Computed values

Calculations on neutral niobium on the tungsten site (Nb(W)) (site 2 of 2) in NbW₂MoSe₈ in Cm (24 atoms per supercell) with HSE06+D3(BJ) yield a density of electronic states g(E) within roughly 0.4 eV on either side of the Fermi level of 0.324 states/eV per atom.
With PBEsol, we obtain for a lead-on-tin substitution (Pb(Sn)) in dolomite-type BaB₂SnO₆ (sublattice concentration 1/4) a substitution energy of 2.7 eV.